Computed values

Formula, Symmetry, System, Method, Volume per atom [A^3/atom]
CsTaAs2O8, C2/m, -1% biaxial strain in the (010) plane, PET-MAD-S 1.6 (machine-learned potential), 17.7